First-principles data

When LiSbTe₃O₁₂ (P2, #3) is calculated with r²SCAN, the r2SCAN-calculated gap in the absence of spin-orbit effects is 2.36 eV.
When Ag3AuZn (C2/m) is calculated with r²SCAN, the product of resistivity and electron mean free path along the least favourable axis is 12.4 ×10⁻¹⁶ Ω m².
When KNiInCl₆ (P312, #149) is calculated with r2SCAN+U+rVV10, the n-type DOS effective mass is 11 mₑ, the effective conduction band density of states (300 K) is 8.7e+20 per cm³, the energy difference from the first conduction band to the next with the same spin is 0.00 eV, the spin splitting between the conduction band edges is 0.59 eV, the effective mass of holes is 7.5 mₑ and the m_dh* is 8.0 mₑ.
We ran r²SCAN on K₃Rh₂IrO₆ (C2/m, #12) and found that its minimum iridium–oxygen bond distance d_min is 2.09 Å, its minimum rhodium–oxygen bond distance d_min is 2.09 Å and its minimum potassium–oxygen bond distance d_min is 2.64 Å.
We ran r²SCAN on Sc2RuBi (P4/mmm) and found that its product of resistivity and electron mean free path along the least favourable axis is 33.1 ×10⁻¹⁶ Ω m².
When Rb₂MgMnBr₆ (R3̄m, #166) is calculated with r2SCAN+U+rVV10, the energy separation to the next valence band of the same spin is 0.11 eV.
When Ni2AuZn8 (C2/m) is calculated with r²SCAN, the 46 component of the elastic stiffness tensor in Voigt notation is 4.2 GPa.
When K3WO(SH)S3 (Pmn21) is calculated with r2SCAN+rVV10, the n-type DOS effective mass is 2.8 mₑ, the effective conduction band density of states (300 K) is 1.2e+20 per cm³, the energy difference between the first and second conduction bands is 0.01 eV, the effective mass of holes is 5.7 mₑ, the m_dh* is 6.8 mₑ and the valence band effective density of states N_v at 300 K is 4.4e+20 per cm³.